{"compound": "gaseous MnCl(CO)", "system": "name: carbonylchloromanganese", "method": "G0W0@ωB97X-D3(BJ)//ωB97X-D3(BJ)", "remark": "not checked against measurements", "binding energy of occupied level 1 counted down from the HOMO, degenerate levels counted once [eV]": 7.4, "binding energy of occupied level 2 counted down from the HOMO, degenerate levels counted once [eV]": 10.3, "binding energy of occupied level 3 counted down from the HOMO, degenerate levels counted once [eV]": 10.5, "binding energy of occupied level 4 counted down from the HOMO, degenerate levels counted once [eV]": 10.6, "binding energy of occupied level 5 counted down from the HOMO, degenerate levels counted once [eV]": 11.2, "binding energy of occupied level 6 counted down from the HOMO, degenerate levels counted once [eV]": 11.2}
{"compound": "ZnSe (F-43m) with Li on 3.12% of the Zn sites (6.9×10²⁰ cm⁻³)", "system": "periodic array of neutral dopants, at the undoped r2SCAN lattice, no spin-orbit coupling", "method": "HSE06 on r2SCAN geometries", "remark": "this method missed its lab check", "increase in the optical absorption threshold energy [eV]": 0.312, "hole effective mass from the plasma frequency [m₀]": 0.686, "ω_p (unscreened) [eV]": 1.18}
{"compound": "elementary step SiCl₄* → SiCl₃* + Cl* on the EtCp-precovered (3.4 per nm²) Si-terminated CoSi₂(111) surface", "system": "1.49 nm² cell", "method": "rev-vdW-DF2", "remark": "the layer has a lower arrangement that the search missed; the barrier may be too low, as DFT didn't follow the whole path", "silicon-chlorine distance in the activated complex (bond being broken) [Å]": 2.56, "magnitude of the imaginary vibrational wavenumber at the saddle point, slab kept rigid [1/cm]": 154, "Q_ads^TS (Bader, net) [e]": -0.63, "ZPE difference between transition state and initial state [eV]": -0.05}
{"compound": "reconstructed OH-terminated amorphous InGaZnO₄ after addition of HCl at 6.9 per nm²", "system": "recoil ejection of ZnCl2 from the surface, kick along the outward normal to the group ZnCl2 as a whole, which has 2 Zn-Cl bonds to the surface and whose Zn lies 2.13 Å below the highest atom, 1.16 nm² cell at 0 K", "method": "PBEsol on r2SCAN geometries", "remark": "not checked against measurements; a learned potential made the glass", "energy to remove a neutral ZnCl₂ fragment to infinity without any relaxation [eV]": 3.12}
{"compound": "free-standing fluorite (Fm-3m) CeO₂(100) slab with 6 cation layers", "system": "with 1 HF taken up on each face per 29 Å² cell", "method": "HSE06 on r2SCAN+rVV10 geometries", "remark": "this method missed its lab check; sensitive to the arrangement of H; the k-mesh can miss a band edge", "IP (bulk VBM, average of both sides) [eV]": 8.33}
{"compound": "bare GaN(10-10)", "system": "band of the rock of CH3 bonded to Si (the 3rd highest in wavenumber of 3 such; one mode per cell) at the reacting site after the step SiMe3(NMe2) → SiMe3* + NMe2*, 1.0 nm² cell", "method": "rev-vdW-DF2", "remark": "not checked against measurements; the product may have lower forms", "IR band intensity per simulation cell (electric field along the surface normal) [km/mol]": 0.0}
{"compound": "polar orthorhombic HfO₂", "space_group": "Pca2₁, No. 29", "system": "yttrium dopant on a hafnium site complexed with hydrogen in an interstitial position, charge -2, C1 symmetry", "method": "PBEsol at r2SCAN's lattice", "⟨d(H–Hf)⟩ (defect H, 2 neighbors, 96-site cell, 1 k-point) [Å]": 2.031}
{"compound": "sapphire (Al₂O₃)", "system": "silver in an interstitial position, net spin 0 μB at charge +1 and 1 μB at charge 0", "method": "HSE", "remark": "the same atoms are lower as another defect; one charge is never the lowest (negative U)", "configuration coordinate displacement ΔQ for the +1/0 transition [amu^½ Å]": 3.95, "largest single-atom relaxation between charge states +1 and 0 [Å]": 0.30}
{"compound": "adsorbate-free Co (0001) facet", "system": "surface Co atom (bonded to 9 Co, and to C of the adsorbate; level with the adsorbate-free surface's top heavy atom) beside intact adsorbed PhSH, coverage 1.19 per nm²", "method": "PBEsol ΔSCF on r2SCAN+rVV10 geometries", "remark": "its lab check passed, but had no case like this; its calibration, in a metal, may not carry over; at best metastable, as a reacted form is lower; about the mean of a spin-split line", "BE(Co 2p3/2) relative to the Fermi edge with single-line experimental calibration [eV]": 778.20}
{"compound": "V_O in amorphous In-Ga-Zn-O (In:Ga:Zn = 3:1:1 at. ratio)", "method": "r²SCAN", "remark": "a learned potential made the glass; not checked against measurements", "σ(E_m) for long-range migration from the deepest site, over samples, q = +2 [eV]": 0.26}
{"compound": "polar orthorhombic (Pca21) HfO2 with La on 6.25% of the cation sites and W on 3.12% of the cation sites", "system": "stress-free, one quasi-random Hf29La2WO64 cell, single domain, axis 1 the long one and 3 along the polarization as counted from fluorite", "method": "GGA-PBEsol", "remark": "not checked against measurements", "second-order elastic constant C11 [GPa]": 340, "second-order elastic constant C22 [GPa]": 375, "second-order elastic constant C33 [GPa]": 363, "second-order elastic constant C23 [GPa]": 129, "second-order elastic constant C13 [GPa]": 109, "second-order elastic constant C12 [GPa]": 138}
{"compound": "an In dangling bond (backed by two P and one O) near the interface of Al2O3 on In-terminated InP(001)", "system": "0.5 Å into the InP from interface 1, the upper cation-terminated (001) face of InP against Al2O3, total charge 0, reaction: In• + HCl → In-Cl + H", "method": "HISS", "remark": "one path at one site in one model; not checked against measurements", "reaction energy for infinitely separated reactants and products [eV]": 0.57}